* DyTaO4 in P2/c: DFT (r2SCAN) (remark: not the ground state) net magnetization 0.83 Bohr magnetons per atom
* MnSe in Fm-3m, (001) surface, 5.1 Å film: DFT (PBE) net magnetization 2.16 Bohr magnetons per atom